DFT results

1. CoSi (space group P2₁3), isolated 0.76 nm thick (111) slab, F-covered top face (3 atoms per nm², ordered), Co termination cut 0.71 Å above the next Si layer, opposite face unlike it, 12 atomic planes: RPBE on rescaled r2SCAN geometries (remark: this method missed its lab check on elements' work functions) mean work function φ (upper and lower surfaces) 5.07 eV